Relaxed structures from a DFT study of Au on Co's site at the basal ⟨a⟩ edge dislocation in Co (P63/mmc)

They can include metastable forms and reference structures, such as a clean host or a free molecule. Learned potentials proposed many of the starting structures, and made any amorphous part.

The defect in the dipole's cell (AuCo743, net moment 1233.1 μB), relaxed in RPBE with the first 502 atoms held:
744
Lattice="39.1538 0 0 0.0682 24.4975 2.1788 0 0 8.7151" pbc="T T T"
Co 9.427 5.296 0.511
Co 12.111 5.293 0.528
Co 4.012 5.225 0.642
Co 6.728 5.303 0.561
Co 14.832 5.261 0.603
Co 38.115 0.956 0.746
Co 1.569 1.085 0.725
Co 4.181 1.202 0.7
Co 14.694 1.227 0.691
Co 6.795 1.272 0.68
Co 9.428 1.291 0.673
Co 12.07 1.279 0.676
Co 25.227 4.828 0.71
Co 27.77 4.785 0.712
Co 30.311 4.782 0.713
Co 32.853 4.818 0.712
Co 22.678 4.904 0.705
Co 35.397 4.888 0.71
Co 20.113 5.01 0.694
Co 37.952 4.985 0.704
Co 1.378 5.101 0.686
Co 17.511 5.135 0.667
Co 35.516 0.841 0.763
Co 5.88 9.446 0.857
Co 10.704 9.447 0.927
Co 8.297 9.457 0.914
Co 13.114 9.45 0.887
Co 8.098 3.301 1.234
Co 10.758 3.294 1.22
Co 2.815 3.167 1.345
Co 16.056 3.208 1.316
Co 5.452 3.277 1.287
Co 13.414 3.287 1.257
Co 31.605 2.765 1.446
Co 34.178 2.823 1.438
Co 36.756 2.914 1.421
Co 0.197 3.033 1.391
Co 18.688 3.068 1.37
Co 26.546 6.84 1.409
Co 29.05 6.818 1.407
Co 31.555 6.834 1.409
Co 24.046 6.899 1.417
Co 34.058 6.886 1.416
Co 21.556 6.989 1.432
Co 36.555 6.968 1.428
Co 39.034 7.077 1.449
Co 31.516 10.929 1.363
Co 33.972 10.98 1.388
Co 36.426 11.074 1.426
Co 36.335 15.195 1.408
Co 19.091 7.109 1.463
Co 2.326 7.209 1.496
Co 16.668 7.256 1.538
Co 38.873 11.199 1.466
Co 2.159 11.333 1.507
Co 16.831 11.371 1.524
Co 38.774 15.333 1.453
Co 2.073 15.455 1.482
Co 4.541 15.55 1.504
Co 7.018 15.61 1.521
Co 9.498 15.634 1.53
Co 11.977 15.621 1.527
Co 14.454 15.571 1.511
Co 4.726 7.351 1.606
Co 4.603 11.448 1.552
Co 7.053 11.51 1.598
Co 9.497 11.519 1.625
Co 11.937 11.513 1.614
Co 14.385 11.471 1.573
Co 7.105 7.394 1.748
Co 14.284 7.38 1.679
Co 9.499 7.357 1.81
Co 11.901 7.366 1.789
Co 8.084 5.301 2.708
Co 10.768 5.293 2.689
Co 13.466 5.29 2.739
Co 2.685 5.163 2.847
Co 16.184 5.202 2.819
Co 5.364 5.279 2.782
Co 24.104 8.946 2.848
Co 26.58 8.887 2.831
Co 29.059 8.865 2.824
Co 31.539 8.88 2.83
Co 34.017 8.931 2.846
Co 33.962 13.03 2.791
Co 36.408 13.135 2.837
Co 36.248 17.255 2.838
Co 36.815 0.895 2.934
Co 0.264 1.021 2.915
Co 2.875 1.147 2.892
Co 5.487 1.244 2.867
Co 16.001 1.18 2.883
Co 8.109 1.286 2.854
Co 10.75 1.288 2.852
Co 13.384 1.26 2.861
Co 26.499 4.802 2.89
Co 29.041 4.779 2.891
Co 31.582 4.795 2.891
Co 34.124 4.849 2.89
Co 23.953 4.862 2.887
Co 36.673 4.933 2.886
Co 0.084 5.042 2.875
Co 21.398 4.954 2.88
Co 18.818 5.07 2.862
Co 21.639 9.041 2.872
Co 36.488 9.019 2.867
Co 38.945 9.135 2.894
Co 19.189 9.169 2.905
Co 2.234 9.27 2.934
Co 38.848 13.268 2.879
Co 2.138 13.397 2.919
Co 38.682 17.392 2.898
Co 2 17.507 2.923
Co 4.494 17.596 2.936
Co 14.507 17.618 2.94
Co 6.996 17.656 2.944
Co 9.501 17.681 2.947
Co 12.005 17.668 2.946
Co 1.774 21.559 2.94
Co 4.356 21.657 2.92
Co 6.929 21.723 2.91
Co 12.077 21.736 2.91
Co 14.652 21.68 2.919
Co 9.502 21.751 2.907
Co 34.22 0.796 2.95
Co 16.754 9.315 2.956
Co 4.665 9.403 2.997
Co 14.325 9.43 3.032
Co 4.591 13.5 2.958
Co 14.402 13.522 2.971
Co 7.047 13.562 2.987
Co 9.499 13.581 2.998
Co 11.949 13.57 2.994
Co 35.703 21.3 3.024
Co 38.328 21.434 2.974
Co 9.501 9.449 3.107
Co 7.091 9.462 3.068
Co 11.908 9.45 3.091
Co 6.774 3.299 3.437
Co 9.428 3.297 3.399
Co 12.088 3.293 3.412
Co 1.503 3.099 3.549
Co 17.375 3.14 3.523
Co 4.133 3.23 3.496
Co 14.736 3.26 3.465
Co 32.892 2.789 3.622
Co 35.466 2.864 3.609
Co 38.051 2.971 3.586
Co 27.798 6.824 3.586
Co 30.302 6.821 3.586
Co 22.799 6.94 3.602
Co 25.295 6.865 3.591
Co 32.807 6.855 3.591
Co 35.308 6.923 3.6
Co 20.319 7.046 3.622
Co 37.798 7.02 3.615
Co 1.109 7.141 3.646
Co 32.744 10.949 3.552
Co 35.2 11.022 3.585
Co 37.65 11.134 3.625
Co 35.12 15.127 3.555
Co 37.553 15.265 3.612
Co 0.845 15.397 3.647
Co 3.142 19.59 3.646
Co 5.689 19.667 3.643
Co 8.231 19.712 3.642
Co 10.772 19.718 3.642
Co 13.314 19.685 3.644
Co 36.955 23.383 3.635
Co 0.411 23.512 3.613
Co 3.012 23.633 3.595
Co 5.606 23.722 3.579
Co 13.402 23.739 3.573
Co 15.998 23.662 3.589
Co 8.2 23.768 3.565
Co 10.802 23.773 3.561
Co 17.873 7.18 3.671
Co 3.531 7.281 3.721
Co 0.939 11.266 3.665
Co 18.051 11.304 3.68
Co 3.38 11.396 3.708
Co 15.61 11.429 3.727
Co 3.305 15.506 3.672
Co 5.779 15.585 3.692
Co 8.258 15.627 3.706
Co 10.738 15.632 3.709
Co 13.216 15.601 3.699
Co 37.147 19.369 3.677
Co 0.583 19.487 3.654
Co 34.343 23.275 3.661
Co 15.473 7.331 3.782
Co 5.828 11.487 3.755
Co 8.277 11.519 3.794
Co 10.717 11.517 3.803
Co 13.16 11.499 3.775
Co 5.916 7.396 3.861
Co 13.095 7.382 3.925
Co 8.299 7.373 3.97
Co 10.701 7.354 3.988
Co 6.728 5.302 4.919
Co 9.427 5.296 4.868
Co 12.111 5.294 4.886
Co 14.694 1.227 5.049
Co 6.795 1.272 5.037
Co 9.428 1.291 5.031
Co 12.07 1.279 5.034
Co 1.378 5.101 5.043
Co 17.511 5.135 5.024
Co 4.011 5.226 4.999
Co 14.831 5.261 4.96
Co 25.342 8.911 5.017
Co 27.82 8.871 5.004
Co 30.299 8.868 5.004
Co 32.779 8.901 5.016
Co 22.87 8.989 5.038
Co 35.254 8.971 5.035
Co 35.186 13.076 4.993
Co 37.628 13.2 5.037
Co 35.048 17.182 4.961
Co 35.516 0.841 5.121
Co 38.115 0.956 5.104
Co 1.569 1.085 5.083
Co 4.181 1.202 5.058
Co 25.227 4.828 5.067
Co 27.77 4.785 5.07
Co 30.311 4.782 5.07
Co 32.853 4.818 5.07
Co 22.678 4.904 5.063
Co 35.397 4.888 5.068
Co 20.113 5.01 5.052
Co 37.952 4.985 5.061
Co 20.412 9.102 5.065
Co 37.719 9.074 5.058
Co 1.014 9.201 5.09
Co 17.97 9.241 5.106
Co 3.45 9.34 5.14
Co 0.915 13.334 5.078
Co 3.363 13.453 5.117
Co 15.628 13.481 5.131
Co 37.459 17.326 5.054
Co 0.76 17.452 5.092
Co 3.245 17.555 5.109
Co 5.744 17.63 5.119
Co 13.257 17.647 5.123
Co 8.248 17.673 5.125
Co 10.753 17.679 5.126
Co 0.477 21.499 5.134
Co 3.067 21.612 5.108
Co 5.642 21.695 5.093
Co 8.215 21.742 5.087
Co 10.789 21.749 5.087
Co 13.364 21.713 5.092
Co 5.88 9.446 5.214
Co 15.539 9.382 5.171
Co 13.114 9.45 5.245
Co 5.819 13.536 5.153
Co 8.274 13.576 5.174
Co 10.724 13.579 5.176
Co 13.175 13.552 5.164
Co 37.018 21.367 5.176
Co 10.704 9.447 5.285
Co 8.297 9.457 5.272
Co 5.452 3.278 5.645
Co 8.099 3.301 5.591
Co 10.759 3.294 5.577
Co 13.414 3.287 5.615
Co 0.197 3.033 5.748
Co 18.688 3.068 5.727
Co 2.815 3.167 5.703
Co 16.056 3.208 5.674
Co 31.516 10.929 5.72
Co 33.972 10.98 5.746
Co 6.902 23.75 5.75
Co 9.5 23.775 5.739
Co 12.103 23.761 5.744
Co 31.605 2.765 5.803
Co 34.178 2.823 5.795
Co 36.756 2.914 5.778
Co 26.546 6.84 5.767
Co 29.05 6.818 5.765
Co 31.555 6.834 5.767
Co 24.046 6.899 5.774
Co 34.058 6.886 5.774
Co 21.556 6.989 5.789
Co 36.555 6.968 5.786
Co 19.091 7.109 5.82
Co 39.034 7.077 5.806
Co 36.426 11.074 5.784
Co 38.873 11.199 5.823
Co 36.335 15.195 5.766
Co 38.774 15.333 5.81
Co 2.073 15.455 5.839
Co 38.447 19.429 5.842
Co 1.865 19.542 5.828
Co 4.416 19.633 5.823
Co 6.96 19.694 5.821
Co 9.501 19.72 5.82
Co 12.043 19.706 5.822
Co 14.587 19.655 5.824
Co 35.649 23.324 5.827
Co 38.261 23.447 5.803
Co 1.712 23.575 5.783
Co 4.309 23.683 5.766
Co 14.7 23.706 5.76
Co 2.326 7.209 5.854
Co 16.668 7.256 5.895
Co 2.159 11.333 5.865
Co 4.603 11.448 5.91
Co 16.831 11.371 5.882
Co 14.385 11.471 5.93
Co 4.541 15.55 5.861
Co 7.018 15.61 5.879
Co 9.498 15.634 5.888
Co 11.977 15.621 5.884
Co 14.454 15.571 5.869
Co 35.831 19.305 5.878
Co 4.726 7.352 5.964
Co 14.284 7.38 6.036
Co 7.053 11.51 5.956
Co 9.497 11.519 5.982
Co 11.937 11.513 5.972
Co 7.105 7.393 6.106
Co 11.901 7.366 6.147
Co 9.498 7.357 6.167
Co 10.768 5.293 7.047
Co 5.364 5.28 7.14
Co 8.084 5.301 7.065
Co 13.467 5.29 7.097
Co 33.962 13.03 7.148
Co 2.875 1.147 7.249
Co 5.487 1.244 7.225
Co 16.001 1.18 7.24
Co 8.109 1.286 7.211
Co 10.75 1.288 7.21
Co 13.385 1.26 7.218
Co 26.499 4.802 7.247
Co 29.041 4.779 7.249
Co 31.582 4.795 7.249
Co 34.124 4.849 7.248
Co 23.953 4.862 7.244
Co 36.673 4.933 7.244
Co 0.084 5.042 7.233
Co 21.398 4.954 7.237
Co 18.818 5.07 7.22
Co 2.685 5.163 7.205
Co 16.184 5.202 7.176
Co 24.104 8.946 7.205
Co 26.58 8.887 7.188
Co 29.059 8.865 7.181
Co 31.539 8.88 7.188
Co 34.017 8.931 7.204
Co 21.639 9.041 7.229
Co 36.488 9.019 7.225
Co 36.408 13.135 7.194
Co 38.848 13.268 7.237
Co 36.248 17.255 7.195
Co 34.22 0.796 7.308
Co 36.815 0.895 7.292
Co 0.264 1.021 7.273
Co 38.945 9.135 7.252
Co 19.189 9.169 7.262
Co 2.234 9.27 7.291
Co 16.754 9.314 7.314
Co 2.138 13.397 7.276
Co 4.591 13.5 7.315
Co 14.402 13.522 7.328
Co 7.047 13.562 7.345
Co 38.682 17.392 7.256
Co 2 17.507 7.28
Co 4.494 17.596 7.293
Co 14.507 17.618 7.297
Co 6.996 17.656 7.302
Co 9.501 17.681 7.305
Co 12.005 17.668 7.304
Co 38.328 21.434 7.332
Co 1.774 21.558 7.298
Co 4.356 21.658 7.278
Co 6.929 21.723 7.268
Co 12.077 21.736 7.267
Co 14.652 21.68 7.276
Co 9.502 21.751 7.265
Co 4.665 9.403 7.354
Co 14.325 9.43 7.389
Co 7.091 9.461 7.426
Co 11.908 9.45 7.449
Co 9.499 13.581 7.356
Co 11.949 13.57 7.351
Co 35.703 21.3 7.382
Co 9.501 9.449 7.464
Co 6.773 3.299 7.794
Co 9.428 3.296 7.756
Co 12.088 3.293 7.769
Co 14.736 3.26 7.823
Co 38.051 2.971 7.944
Co 1.503 3.099 7.906
Co 17.375 3.14 7.881
Co 4.133 3.23 7.853
Co 27.798 6.824 7.944
Co 30.302 6.821 7.944
Co 25.295 6.865 7.948
Co 32.807 6.855 7.948
Co 32.744 10.949 7.909
Co 35.2 11.022 7.943
Co 35.12 15.127 7.912
Co 5.605 23.722 7.937
Co 13.402 23.739 7.93
Co 15.998 23.662 7.947
Co 8.2 23.768 7.922
Co 10.802 23.773 7.919
Co 32.892 2.789 7.979
Co 35.466 2.864 7.967
Co 22.799 6.94 7.959
Co 35.308 6.923 7.958
Co 20.319 7.046 7.98
Co 37.798 7.02 7.973
Co 1.109 7.141 8.003
Co 17.873 7.18 8.028
Co 37.65 11.134 7.982
Co 0.939 11.266 8.022
Co 18.051 11.304 8.037
Co 37.553 15.265 7.969
Co 0.845 15.397 8.005
Co 3.305 15.506 8.03
Co 5.779 15.585 8.049
Co 37.147 19.368 8.035
Co 0.583 19.487 8.012
Co 3.142 19.59 8.003
Co 5.689 19.667 8
Co 8.231 19.712 7.999
Co 10.772 19.718 8
Co 13.314 19.685 8.001
Co 34.343 23.275 8.018
Co 36.955 23.383 7.993
Co 0.411 23.512 7.971
Co 3.012 23.633 7.953
Co 3.531 7.281 8.078
Co 15.473 7.33 8.139
Co 3.38 11.396 8.066
Co 15.61 11.429 8.085
Co 5.828 11.487 8.112
Co 13.16 11.5 8.132
Co 8.258 15.627 8.063
Co 10.738 15.632 8.067
Co 13.216 15.601 8.056
Co 5.916 7.397 8.218
Co 8.276 11.519 8.152
Co 10.717 11.517 8.16
Co 8.298 7.372 8.327
Co 10.701 7.354 8.346
Co 13.095 7.382 8.282
Co 35.186 13.076 9.35
Co 35.048 17.182 9.318
Co 25.342 8.911 9.374
Co 27.82 8.871 9.362
Co 30.299 8.868 9.361
Co 32.779 8.901 9.373
Co 22.87 8.989 9.395
Co 35.254 8.971 9.392
Co 20.412 9.102 9.423
Co 37.719 9.074 9.416
Co 1.014 9.201 9.448
Co 37.628 13.2 9.395
Co 0.915 13.334 9.435
Co 37.459 17.326 9.411
Co 0.76 17.452 9.449
Co 5.642 21.695 9.45
Co 8.215 21.742 9.444
Co 10.789 21.749 9.444
Co 13.364 21.713 9.449
Co 17.97 9.241 9.464
Co 3.45 9.34 9.498
Co 15.539 9.382 9.529
Co 3.363 13.453 9.475
Co 5.819 13.536 9.511
Co 15.628 13.481 9.489
Co 8.274 13.576 9.531
Co 10.724 13.579 9.534
Co 13.175 13.551 9.521
Co 3.245 17.555 9.466
Co 5.744 17.63 9.477
Co 13.257 17.647 9.48
Co 8.248 17.673 9.482
Co 10.753 17.679 9.484
Co 37.018 21.367 9.533
Co 0.477 21.499 9.492
Co 3.066 21.612 9.465
Co 1.712 23.575 10.14
Co 4.309 23.683 10.124
Co 6.902 23.75 10.108
Co 14.7 23.706 10.117
Co 9.5 23.776 10.097
Co 12.103 23.761 10.102
Co 35.831 19.305 10.236
Co 38.447 19.429 10.2
Co 1.865 19.542 10.185
Co 4.416 19.632 10.18
Co 6.96 19.694 10.178
Co 9.501 19.72 10.178
Co 12.043 19.706 10.179
Co 14.587 19.655 10.181
Co 35.649 23.324 10.184
Co 38.261 23.447 10.16
Co 19.922 0.99 0.741
Co 17.307 1.122 0.717
Co 27.729 0.742 0.794
Co 30.332 0.733 0.792
Co 25.128 0.778 0.78
Co 32.926 0.764 0.779
Co 22.529 0.871 0.762
Co 24.241 15.038 1.34
Co 33.906 15.072 1.34
Co 23.881 2.838 1.432
Co 26.457 2.774 1.444
Co 29.034 2.752 1.447
Co 21.294 2.942 1.408
Co 26.617 10.931 1.365
Co 29.067 10.915 1.357
Co 24.16 10.99 1.391
Co 21.709 11.094 1.434
Co 21.819 15.226 1.413
Co 19.269 11.234 1.478
Co 19.377 15.364 1.459
Co 16.923 15.484 1.488
Co 29.082 17.139 2.547
Co 26.68 17.11 2.594
Co 31.479 17.111 2.589
Co 29.071 12.978 2.729
Co 31.513 12.981 2.748
Co 24.273 17.016 2.741
Co 33.857 17.12 2.713
Co 24.178 13.03 2.798
Co 26.629 12.975 2.751
Co 21.731 13.152 2.837
Co 21.901 17.285 2.848
Co 21.225 0.926 2.929
Co 18.614 1.057 2.908
Co 19.295 13.3 2.887
Co 16.853 13.429 2.931
Co 19.469 17.422 2.9
Co 16.997 17.534 2.925
Co 17.227 21.59 2.933
Co 26.426 0.75 2.968
Co 29.032 0.73 2.974
Co 31.63 0.742 2.965
Co 23.83 0.815 2.95
Co 22.447 21.322 3.025
Co 19.823 21.469 2.965
Co 27.786 21.22 3.132
Co 30.43 21.204 3.121
Co 33.072 21.209 3.077
Co 25.113 21.277 3.146
Co 27.873 15.045 3.434
Co 30.279 15.042 3.436
Co 27.843 10.919 3.538
Co 30.291 10.919 3.537
Co 25.461 15.034 3.494
Co 32.692 15.04 3.484
Co 25.169 2.802 3.618
Co 27.745 2.757 3.624
Co 30.321 2.755 3.626
Co 22.59 2.885 3.599
Co 19.994 3.003 3.569
Co 22.932 11.037 3.592
Co 25.389 10.956 3.555
Co 20.487 11.162 3.635
Co 23.016 15.121 3.57
Co 20.594 15.293 3.617
Co 15.856 19.616 3.647
Co 21.208 23.415 3.627
Co 18.596 23.548 3.606
Co 18.15 15.428 3.654
Co 15.69 15.531 3.679
Co 34.498 19.245 3.731
Co 20.986 19.397 3.668
Co 18.408 19.518 3.652
Co 26.466 23.234 3.675
Co 29.106 23.221 3.684
Co 31.735 23.223 3.679
Co 23.822 23.294 3.654
Co 23.624 19.236 3.794
Co 31.788 19.195 3.811
Co 26.5 19.213 3.876
Co 29.125 19.202 3.852
Co 27.882 17.128 4.735
Co 30.284 17.13 4.737
Co 25.485 17.127 4.814
Co 32.669 17.097 4.821
Co 27.851 12.978 4.913
Co 30.291 12.978 4.913
Co 32.737 12.998 4.947
Co 25.402 13 4.954
Co 22.955 13.087 5.001
Co 20.515 13.228 5.041
Co 23.097 17.178 4.982
Co 30.333 0.73 5.149
Co 25.128 0.778 5.136
Co 32.927 0.764 5.136
Co 22.525 0.867 5.117
Co 19.919 0.991 5.096
Co 17.306 1.123 5.074
Co 18.075 13.368 5.088
Co 20.69 17.355 5.06
Co 18.236 17.481 5.094
Co 15.753 17.579 5.112
Co 18.52 21.533 5.125
Co 15.937 21.64 5.103
Co 27.731 0.735 5.151
Co 34.389 21.244 5.228
Co 23.766 21.263 5.247
Co 21.127 21.399 5.164
Co 26.444 21.217 5.312
Co 29.104 21.208 5.306
Co 31.754 21.199 5.281
Co 26.667 15.036 5.627
Co 29.075 15.048 5.609
Co 31.484 15.035 5.634
Co 26.616 10.93 5.72
Co 29.066 10.917 5.715
Co 24.161 10.989 5.748
Co 24.245 15.088 5.701
Co 33.905 15.071 5.697
Co 23.881 2.838 5.788
Co 26.457 2.773 5.8
Co 29.033 2.751 5.804
Co 21.294 2.941 5.765
Co 21.709 11.096 5.793
Co 19.268 11.233 5.836
Co 21.809 15.212 5.777
Co 19.374 15.363 5.816
Co 16.922 15.483 5.846
Co 19.692 19.46 5.835
Co 17.13 19.57 5.827
Co 25.14 23.252 5.845
Co 22.514 23.355 5.815
Co 19.9 23.482 5.793
Co 17.295 23.61 5.776
Co 22.286 19.326 5.865
Co 27.782 23.222 5.857
Co 30.421 23.213 5.861
Co 33.041 23.242 5.851
Co 25.033 19.229 5.952
Co 27.784 19.199 6.019
Co 30.444 19.199 6.017
Co 33.142 19.203 5.95
Co 26.686 17.105 6.929
Co 29.083 17.145 6.907
Co 31.48 17.111 6.945
Co 26.635 12.976 7.104
Co 29.073 12.979 7.087
Co 31.513 12.981 7.105
Co 33.857 17.119 7.071
Co 24.311 17.156 7.076
Co 24.173 13.033 7.151
Co 21.733 13.158 7.201
Co 19.296 13.3 7.244
Co 21.908 17.278 7.205
Co 29.034 0.733 7.329
Co 31.631 0.743 7.322
Co 23.827 0.815 7.305
Co 26.429 0.751 7.322
Co 21.223 0.93 7.287
Co 18.614 1.058 7.265
Co 16.853 13.429 7.289
Co 19.471 17.423 7.259
Co 16.998 17.533 7.283
Co 19.815 21.473 7.32
Co 17.226 21.59 7.29
Co 33.072 21.209 7.434
Co 22.422 21.347 7.363
Co 25.105 21.216 7.451
Co 27.788 21.214 7.476
Co 30.433 21.205 7.477
Co 25.459 15.015 7.821
Co 27.872 15.047 7.795
Co 30.28 15.042 7.792
Co 32.693 15.041 7.841
Co 19.993 3.003 7.928
Co 27.842 10.918 7.894
Co 30.291 10.919 7.894
Co 22.934 11.036 7.947
Co 25.388 10.954 7.909
Co 23.034 15.154 7.918
Co 25.169 2.8 7.975
Co 27.745 2.758 7.982
Co 30.321 2.756 7.983
Co 22.589 2.885 7.958
Co 20.489 11.163 7.993
Co 20.597 15.293 7.977
Co 18.151 15.427 8.011
Co 15.69 15.531 8.037
Co 23.553 19.287 8.015
Co 20.969 19.4 8.023
Co 18.405 19.518 8.009
Co 15.856 19.616 8.004
Co 26.46 23.229 8.026
Co 29.103 23.216 8.04
Co 31.734 23.223 8.036
Co 23.824 23.296 8.003
Co 21.202 23.421 7.985
Co 18.595 23.55 7.964
Co 26.489 19.2 8.117
Co 34.498 19.244 8.088
Co 29.119 19.206 8.207
Co 31.788 19.195 8.167
Co 27.882 17.149 9.094
Co 30.284 17.13 9.094
Co 25.513 16.966 9.155
Co 32.669 17.098 9.179
Co 25.407 12.992 9.305
Co 27.855 12.972 9.268
Co 30.292 12.978 9.271
Co 32.738 12.998 9.304
Co 23.123 17.209 9.325
Co 22.949 13.083 9.35
Co 20.514 13.231 9.401
Co 18.076 13.368 9.445
Co 20.697 17.354 9.415
Co 18.239 17.482 9.451
Co 15.753 17.579 9.469
Co 21.117 21.409 9.521
Co 18.519 21.533 9.483
Co 15.937 21.64 9.461
Co 31.754 21.2 9.638
Co 34.389 21.244 9.586
Co 23.722 21.333 9.558
Co 26.489 21.269 9.623
Co 29.114 21.215 9.664
Co 26.676 15.017 9.998
Co 29.077 15.049 9.963
Co 31.485 15.036 9.992
Co 17.294 23.61 10.134
Co 22.252 19.335 10.211
Co 19.689 19.461 10.196
Co 17.129 19.57 10.185
Co 27.79 23.228 10.22
Co 30.423 23.218 10.22
Co 33.042 23.242 10.208
Co 25.141 23.262 10.198
Co 22.507 23.356 10.181
Co 19.896 23.485 10.153
Au 25.025 19.204 10.296
Co 33.143 19.204 10.308
Co 27.824 19.216 10.384
Co 30.448 19.199 10.374
